At the PBE+D3(BJ) level, monoclinic Ge1 O6 Si2 (C2) (-1% biaxial strain in the (001) plane) (remark: doubtful) shows a harmonic mean of the directional hole effective masses of 3.388 mₑ.
At the PBEsol level, orthorhombic yttrium aluminum indium nitride YAlIn2N4 (Pmm2) (remark: doubtful) shows a harmonic mean of the directional hole effective masses of 0.515 mₑ.
According to PBE+D3(BJ), trigonal Mo2 Se5 Te3 W2 (P3m1) (+2.4% shear strain between [11-20] and [1-100]) (remark: doubtful: the gap is so narrow that the bands may be inverted) has a harmonic mean of the directional hole effective masses of 1.173 mₑ.
According to PBE, orthorhombic strontium lead zirconium oxide SrPb2Zr3O9 (Amm2) has a harmonic mean of the directional hole effective masses of 1.786 mₑ.